When the reaction MoO2(acac)2* → MoO2(acac)* + acac* on Mo(110) precovered with 14.3 Zn per nm² (1.75 nm² cell, acac: acetylacetonate) is calculated with rev-vdW-DF2 (remark: this method missed its lab check on clean surfaces' barriers; DFT didn't follow the whole path; it binds differently on the clean surface), the energy of the transition state less that on the clean surface, both relative to the gas is 5.35 eV.
When CH3CH2OH* → CH3CHOH* + H* on Ru(0001) precovered with 2.9 CH2CHCH2/nm² (surface cell area 1.02 nm²) is calculated with optB88-vdW//rev-vdW-DF2 (remark: the same calculation in rev-vdW-DF2 missed its lab check on clean surfaces' barriers; it binds differently on the clean surface), the energy of the transition state less that on the clean surface, both relative to the gas is 0.38 eV.